Computed values

Compound & Space group & Theory & Remark & Mixing enthalpy with respect to P$\bar{3}$m1 Ba$_3$Au$_2$Zn$_2$As$_4$ and P$\bar{3}$m1 Sr$_3$Au$_2$Zn$_2$As$_4$ [meV atom⁻¹] \\
\hline
Zn$_4$Au$_4$Sr$_3$Ba$_3$As$_8$ & C2/m & N12 & doubtful: it includes the strain energy of another functional's geometry & 6.987 \\